Computed values

| Crystal | Space group | Case | Theory | Remark | Result |
|---|---|---|---|---|---|
| amorphous In-Zn oxide (In:Zn = 1:1) | - | In atom (bonded to 5 O and 1 H; to 5 O without the defect; 1.92 Å from the defect) at interstitial H (charge -1; as H on metal; nearest metals Zn at 1.7 Å, In at 1.9 Å, Zn at 2.9 Å, Zn at 3.3 Å and Zn at 3.4 Å) | r2SCAN | such values missed their lab check, which had only other elements; a learned potential made the glass; usually not the lowest form at this charge; includes a lasting rearrangement of the glass | indium-115 quadrupolar coupling C_Q 253 MHz; EFG asymmetry parameter η 0.38 |
| reaction Rh(MeCp)(chd)* → Rh(cyclo[C(CH2)CHCHCHCH])(chd)* + H* on Rh(100) | - | chd: 1,3-cyclohexadiene | harmonic transition-state theory on RPBE//rev-vdW-DF2 | an adsorbate's ring lies on the surface, and has nearly left its metal | log10 k_b (s⁻¹ per site, unit coverages) at 300 °C -6.5 |
| Si(OH)3–GeH3 + H3O⁺(aq) (Si–Ge acid hydrolysis, SiGe cluster model) | - | with 3 extra explicit water molecules and 1 M etchant, via an associative route | PBE0-D3(BJ)/SMD//B3LYP-D4 | this method missed its lab check; probably too high, as the hydronium must stay beside the bond | free energy of the pre-reaction complex with respect to the isolated reactants at 25 °C 22.2 kJ mol⁻¹; G(TS1) − G(separated reactants) for Si–O formation at 25 °C 84.2 kJ mol⁻¹; free energy of intermediate 1 (adduct) at 25 °C with respect to the separated reactants 81.8 kJ mol⁻¹; Gibbs free energy of TS2 (Si–Ge bond cleavage with H transfer) relative to the separated reactants at 25 °C 123.5 kJ mol⁻¹; Gibbs free energy change at 25 °C from the separated reactants to the second intermediate, with the bond broken and a new group bonded to the central atom 105.2 kJ mol⁻¹; relative Gibbs energy of the post-reaction complex (25 °C, separated reactants as zero) -40.5 kJ mol⁻¹ |
| hexagonal gallium nitride (GaN) | P63mc, no. 186 | N PKA, one trajectory in a 192-atom wurtzite supercell at 0 K, primary knock-on atom bound to 4 Ga and given 15.7 eV of kinetic energy, impulse approx. 3° from [11-20] and 38° from aiming at a bonded neighbour, launch line offset 0.2 Å from the N atom 3.2 Å ahead | r2SCAN molecular dynamics | - | potential energy increase ΔU with respect to the ideal lattice after 2.29 fs 1.10 eV; potential energy increase ΔU with respect to the ideal lattice after 3.83 fs 3.03 eV; potential energy increase ΔU with respect to the ideal lattice after 5.4 fs 5.44 eV; potential energy increase ΔU with respect to the ideal lattice after 7.96 fs 6.97 eV; potential energy increase ΔU with respect to the ideal lattice after 12.02 fs 6.08 eV; potential energy increase ΔU with respect to the ideal lattice after 17.34 fs 9.06 eV |
| hydroxylated α-Al2O3(0001), with 15.3 bridging OH per nm² | - | reaction O-TaCl4* + H2O → O-TaCl3(OH)* + HCl (co-reactant's ligand exchange; following O-H* + TaCl5 → O-TaCl4* + HCl; the grafted Ta is bonded to one O and two OH of the surface), simulation box cross-sectional area: 1.37 nm2 | rev-vdW-DF2//r2SCAN+rVV10 | r2SCAN+rVV10 missed its lab check on barriers; a higher saddle may lie on the way; a lower path may exist | ΔE‡ relative to the adsorbed reactants 0.93 eV; energy of the transition state with respect to the infinitely separated reactants 0.21 eV |
| substitutional In on the W site in amorphous W39Si23N38 | - | site-averaged | r2SCAN | not checked against measurements; a learned potential made the glass; only 2 sites gave a value; sites were chosen for an easy hop of the host's atom | activation barrier for a jump into an adjacent vacant W site 1.18 eV |
| Nb3Al | Pm-3n | free-standing 1.02 nm diameter [100] nanowire, 24 atoms per repeat, as Al6Nb18 | r2SCAN | - | N_broken/N_bulk for bonds no longer than 3.49 Å in the ideal cut 29 %; undercoordinated atom fraction (as cut, before relaxation) 79 % |
| indium zinc oxide (amorphous, 1 In per 3 Zn) | - | O atom (bonded to 2 In and 2 Zn; 3.76 Å from the defect) at interstitial H (charge +1; as a hydroxyl; nearest metals Zn at 2.3 Å, Zn at 2.5 Å, Zn at 2.5 Å, Zn at 2.5 Å and In at 2.6 Å) | r2SCAN | such values missed their lab check; a learned potential made the glass | oxygen-17 quadrupolar coupling C_Q -0.94 MHz; EFG asymmetry parameter η 0.86 |
| monoclinic hafnia | - | Sc_{Hf}-Y_{Hf}, charge -1, spin 1/2, about C1 symmetry, nucleus: O with 2 Hf at 2.03 to 2.12 Å and 1 Sc at 2.06 Å, 2.8 Å from the atom with the most spin | HSE06 | this charge is never the stable one | oxygen-17 hyperfine interaction tensor eigenvalue closest to zero 0.11 MHz; intermediate-magnitude principal value of the ¹⁷O hyperfine tensor -0.24 MHz; ¹⁷O A-tensor eigenvalue of largest magnitude -23.0 MHz; core-polarisation term of the isotropic ¹⁷O HFCC 6.36 MHz |
| aluminum nitride (AlN) | - | Mo_{Al} center, charge state -1, 4 unpaired electrons, free-carrier scattering neglected, defect concentration 1 × 10²⁰ cm⁻³ | r2SCAN + T-matrix and Boltzmann transport | this method missed its lab check on dopants that give free carriers; the defect's scattering is probably a little low; leaves out scattering by the defect's spin or reorientation; rough, as an atom is too loosely held to be harmonic | average rate of phonon scattering by defects at 2 THz from bond-stiffness changes alone 13 ns⁻¹; average rate of phonon scattering by defects at 3 THz from bond-stiffness changes alone 40 ns⁻¹; average rate of phonon scattering by defects at 4 THz from bond-stiffness changes alone 69 ns⁻¹; average rate of phonon scattering by defects at 6 THz from bond-stiffness changes alone 140 ns⁻¹; average rate of phonon scattering by defects at 8 THz from bond-stiffness changes alone 110 ns⁻¹; average rate of phonon scattering by defects at 12 THz from bond-stiffness changes alone 110 ns⁻¹ |
| reaction Al(dmap)(CH3)2* → Al(CH3)2* + dmap* on Al/Ni-terminated NiAl(110) precovered with 2.4 dmap per nm² | - | 1.64 nm² cell, dmap: 1-dimethylamino-2-propoxide | harmonic transition-state theory on optB88-vdW//rev-vdW-DF2 | the same calculation in rev-vdW-DF2 missed its lab check on clean surfaces' barriers; the layer has a lower arrangement that the search missed; the layer rearranges into a higher form than its reference, and a lower one may exist; may be too fast, as any rise to the separated fragments isn't counted | base-10 logarithm of the forward reaction rate constant in s⁻¹ at 200 °C -7.0; base-10 logarithm of the forward reaction rate constant in s⁻¹ at 300 °C -3.8; base-10 logarithm of the forward reaction rate constant in s⁻¹ at 400 °C -1.6; log₁₀ of the reaction probability per gas-surface collision at 300 °C, without blocking by the layer -15.3 |
| gallium arsenide (GaAs) | - | Ga_{As}-Mg_{Ga}, charge -1, atom: Ga with 3 Ga at 2.38 Å and 1 Mg at 2.93 Å, part of the defect | PBEsol ΔSCF on r2SCAN geometries | such values missed their lab check, which had only other elements; one k-point can split like atoms by about 0.3 eV; less sure, as charge may have moved towards the hole | Ga 2p core-level shift (CLS) referenced to the ideal bulk crystal -0.97 eV |
| 4H-silicon carbide | - | Sc_{Si}-V_{C}, 4H polytype, charge 0, spin 1/2, on the hexagonal site of C and the quasi-cubic site of Si, about Cs symmetry, nucleus: Si with 4 C at 1.88 to 1.89 Å, 3.01 Å from the atom with the most spin, mean of 2 alike | HSE06 | the isotropic part lacks core polarization | smallest-magnitude principal value of the ²⁹Si hyperfine tensor -14.0 MHz; middle principal silicon-29 HFC value by magnitude -14.3 MHz; largest-magnitude principal value of the ²⁹Si hyperfine tensor -19.4 MHz |
| Ni(111) (clean surface) | - | ordered monolayer of the thiol C6HF5S (R-SH → RS* + ½ H2, R = pentafluorophenyl), 3.21 × 10¹⁴ molecules/cm², 2 per cell | rev-vdW-DF2 | not checked against measurements | energy of reaction per attached molecule starting from the unfunctionalised substrate and the gas (negative if downhill) -1.95 eV; grafting energy per unit area from the vapour onto the ungrafted surface (negative = favourable) -6.3 eV/nm²; surface work function prior to functionalisation 5.36 eV |
| polar orthorhombic ZrO2 (space group 29) with a cation-site Ce fraction of 12.5% | - | (001)-oriented film at +2% epitaxial strain, biaxial, one Zr28Ce4O64 special quasirandom structure, uniform switching through the Pbcm phase, oxygen ions passing through the cation planes | HSE06 on r2SCAN+rVV10 geometries | - | calculated electronic band gap (at the transition state) 3.47 eV |
| amorphous InGaZnO_x (In/Ga/Zn molar ratio 1/4/1) | - | O atom (bonded to 1 In and 2 Ga at 1.83 to 2.35 Å), defect-free quenched configuration #5 | HSE06 on r2SCAN geometries | such values missed their lab check; a learned potential made the glass; the sign means little, as η is near 1 | oxygen-17 quadrupolar coupling C_Q -4.63 MHz |